Within r2SCAN meta-GGA, monoclinic ordered Ga₀.₇₅Al₀.₂₅N (space group Cm, monoclinic) is found to have a mean Ga on-site force constant of 309 N/m, a mean Al on-site force constant of 334 N/m and a mean N on-site force constant of 318 N/m. Within r2SCAN meta-GGA, rhombohedral Mg₂PSe (space group R3m, rhombohedral) (at 300 K) is found to have a phonon thermal conductivity (κ_ph) of 2.4 W m⁻¹ K⁻¹, a lattice thermal conductivity without isotope scattering of 2.5 W m⁻¹ K⁻¹, a lattice thermal conductivity of a polycrystal with 100 nm grains of 2.1 W m⁻¹ K⁻¹, a lattice component of thermal diffusivity of 1.3 mm²/s, an isochoric heat capacity per unit volume of 1.93 MJ/(m³ K) and an anharmonic phonon linewidth as a percentage of phonon frequency (weighted by heat capacity) of 4.0. Within r2SCAN+rVV10, rock-salt LaSb (space group Fm3̄m, cubic) is found to have a vibrational contribution to the free energy at 50 K of 18 meV/atom, a vibrational contribution to the free energy at 100 K of 12 meV/atom, a vibrational contribution to the free energy at 200 K of -16 meV/atom, a vibrational contribution to the free energy at 298 K of -56 meV/atom, a vibrational contribution to the free energy at 600 K of -222 meV/atom and a vibrational contribution to the free energy at 1000 K of -502 meV/atom. AgBF4 (space group Pnma) was studied in r2SCAN meta-GGA, where its root-mean-square displacement of Ag along one axis at 298 K equals 0.161 Å, its root-mean-square displacement of B along one axis at 298 K equals 0.133 Å and its root-mean-square displacement of F along one axis at 298 K equals 0.181 Å.